DFT results

1. dissociative electron attachment to gas-phase SeO2(OH) producing SeO2⁻ and OH: PBE0-D3(BJ)//ωB97X-D3(BJ) (remark: not checked against measurements) reaction threshold energy from thermochemistry at 0 K -0.81 eV
2. the gas-phase dissociative electron attachment e⁻ + CH2(SiH3)2 → SiH3CHSiH3⁻ + H, parent molecule: 1,3-disilapropane: PBE0-D3(BJ)//ωB97X-D3(BJ) (remark: not checked against measurements) reaction threshold energy from thermochemistry at 0 K 2.33 eV
3. electron-impact ion-pair formation of C⁺ and F⁻ from gas-phase CF: PBE0-D3(BJ)//ωB97X-D3(BJ) (remark: not checked against measurements) reaction threshold energy from thermochemistry at 0 K 14.04 eV
4. the gas-phase ion-pair formation e⁻ + ZnCl2(OH2) → ZnCl(OH2)⁺ + Cl⁻ + e⁻: r2SCAN-D4//ωB97X-D3(BJ) (remark: not checked against measurements) reaction threshold energy from thermochemistry at 0 K 7.83 eV